DFT results

interstitial fluorine just below the Si/Ti-terminated (0001) surface of Ti5Si3, most stable subsurface site within 2.15 Å of the surface, 2.1 F per nm² / rev-vdW-DF2 (remark: this method missed its lab check on pure metals; not fully relaxed; reference state: not fully relaxed) / E_rel with respect to F_ads 1.41 eV
ferromagnetic Co(0001) with subsurface interstitial F, 10.5 F/nm² adlayer (5 per cell), weakest-bound atom placed in its most stable position 2.15 to 4.3 Å beneath the surface, all others adsorbed / r2SCAN+rVV10 on rescaled rev-vdW-DF2 geometries (remark: the same calculation in rev-vdW-DF2 missed its lab check on pure metals; metastable, as a structure with a displaced host atom lies lower; reference state: metastable, as a structure with another adatom moved lies lower) / E_rel with respect to F_ads 3.84 eV
subsurface interstitial F under the N-terminated ε-TaN(10-11) surface, most favorable subsurface site in the top 2.15 Å for the most weakly adsorbed atom at a coverage of 4.8 F atoms per nm² (4 per supercell), the rest left on the surface / BEEF-vdW on rescaled rev-vdW-DF2 geometries (remark: the same calculation in rev-vdW-DF2 missed its lab check on pure metals; metastable, as a structure with a displaced host atom lies lower) / E_rel with respect to F_ads 3.91 eV
δ-Ni2Si(100), Ni termination, with F in a subsurface interstitial site, axes b < a < c, weakest-bound atom of a 9.6 F atoms/nm² adlayer (5 per cell), rest left on the surface, most stable site within 2.15 Å below the surface / rev-vdW-DF2 (remark: this method missed its lab check on pure metals; the layer reconstructs the surface, and other reconstructions may be lower; a whole plane shifted sideways, so it may depend on the slab's size; reference state: metastable, as a structure with another adatom moved lies lower) / E_rel with respect to F_ads 2.46 eV
subsurface F interstitial at the Si-terminated NiSi2(111) surface, 5.9 F/nm² adlayer (3 per cell), weakest-bound atom placed in its most stable position 2.58 to 5.16 Å beneath the surface, all others adsorbed / r2SCAN+rVV10 on rescaled rev-vdW-DF2 geometries (remark: the same calculation in rev-vdW-DF2 missed its lab check on pure metals) / E_rel with respect to F_ads 3.82 eV
F at a subsurface interstitial site of Si-terminated tetragonal WSi2(112), 9.7 F/nm² adlayer (8 per cell), weakest-bound atom placed in its most stable position 2.15 to 4.3 Å beneath the surface, all others adsorbed / rev-vdW-DF2 (remark: this method missed its lab check on pure metals; metastable, as a structure with a displaced host atom lies lower; reference state: metastable, as a structure with another adatom moved lies lower) / E_rel with respect to F_ads 4.78 eV
interstitial fluorine just below the Al/Ni-terminated (110) surface of NiAl, most favorable subsurface site in the top 2.15 Å for the most weakly adsorbed atom at a coverage of 5.7 F atoms per nm² (4 per supercell), the rest left on the surface / RPBE on rescaled rev-vdW-DF2 geometries (remark: the same calculation in rev-vdW-DF2 missed its lab check on pure metals) / E_rel with respect to F_ads 2.10 eV